## Mg₄SiS₆ [Cc, No. 9]
r2SCAN results
total magnetic moment per atom: 0.0 μ_B/atom

## CaSn4Te5 [Imm2]
r²SCAN+rVV10 results
total magnetic moment per atom: 0.0 μ_B/atom

## Sr₂CaAlO₄F [Fmmm, No. 69]
r2SCAN results
total magnetic moment per atom: 0.0 μ_B/atom

## NbVO₄ [C2/m, No. 12]
r²SCAN+U results
total magnetic moment per atom: 0.0 μ_B/atom

## Pb4Sn2NbAsO13 [C2]
r²SCANh results
total magnetic moment per atom: 0.0 μ_B/atom

## Sc₇B₈O₃ [P3̄m1, No. 164]
r2SCAN results
total magnetic moment per atom: 0.0 μ_B/atom

## ZrRh₂Cd [Fm3̄m, No. 225]
HSE06 results
total magnetic moment per atom: 0.0 μ_B/atom

## Sr₈As₅Br [I4̄, No. 82]
r²SCAN+rVV10 results
total magnetic moment per atom: 0.0 μ_B/atom

## CsSc₄SbS₄ [P6̄m2, No. 187]
r2SCAN results
total magnetic moment per atom: 0.0 μ_B/atom

## Bi₃AsSe₂ [C2/c, No. 15]
r²SCAN+rVV10 results
total magnetic moment per atom: 0.0 μ_B/atom

## In2SeS [Cc]
r²SCAN+rVV10 results
total magnetic moment per atom: 0.0 μ_B/atom

## LiAlGe₃ [Pnma, No. 62]
HSE06+D3 results
total magnetic moment per atom: 0.0 μ_B/atom

## Hf2Ti2Nb7Co [P4/mmm]
r2SCAN results
remark: the magnetic order is undecided
total magnetic moment per atom: 0.0 μ_B/atom

## AgPb3 [P4/mmm]
r²SCAN+rVV10 results
total magnetic moment per atom: 0.0 μ_B/atom

## BaAgSeF [P4/nmm, No. 129]
r2SCAN results
total magnetic moment per atom: 0.0 μ_B/atom

## BiNbO₄ [C2/c, No. 15]
HSE06 results
total magnetic moment per atom: 0.0 μ_B/atom

## wurtzite BeO
r²SCAN+rVV10 results
total magnetic moment per atom: 0.0 μ_B/atom

## SrSnSe₂ [P4/mmm, No. 123]
r2SCAN results
total magnetic moment per atom: 0.0 μ_B/atom

## BaSnGeSbAs [P42]
HSE06 results
total magnetic moment per atom: 0.0 μ_B/atom

## Gd₃RuO₇ [Cmc2₁, No. 36]
r2SCAN results
remark: the magnetic order is undecided
total magnetic moment per atom: 0.6 μ_B/atom

## LiBa₄CrRe₂O₁₂ [R3̄m, No. 166]
r²SCAN+U results
total magnetic moment per atom: 0.1 μ_B/atom

## La₂Be₂SiO₇ [P4̄2₁m, No. 113]
HSE06 results
total magnetic moment per atom: 0.0 μ_B/atom

## Au₃InO₆ [R3̄m, No. 166]
r2SCAN results
total magnetic moment per atom: 0.0 μ_B/atom

## Cu4B4TeSe7 [P2]
HSE06 results
total magnetic moment per atom: 0.0 μ_B/atom

## Mn5Fe2 [Cmmm]
r2SCAN results
total magnetic moment per atom: 0.0 μ_B/atom

## BiFeO₄ [I4₁md, No. 109]
r²SCAN+U results
total magnetic moment per atom: 0.0 μ_B/atom

## Cu4Au2Be2Te3 [P-4m2]
r2SCAN results
total magnetic moment per atom: 0.0 μ_B/atom

## Ge₂TeI₂ [R3̄m, No. 166]
r2SCAN results
total magnetic moment per atom: 0.0 μ_B/atom

## MgPdO₃ [R3c, No. 161]
r²SCAN+rVV10 results
total magnetic moment per atom: 0.0 μ_B/atom

## Fe4Co3Ni [Im-3m]
r2SCAN results
total magnetic moment per atom: 2.3 μ_B/atom

## Ga₄SiO₈ [C2/m, No. 12]
r2SCAN results
total magnetic moment per atom: 0.0 μ_B/atom

## ordered HgTa₀.₅Nb₀.₅HS₂ [P3m1, No. 156]
r²SCAN+rVV10 results
total magnetic moment per atom: 0.0 μ_B/atom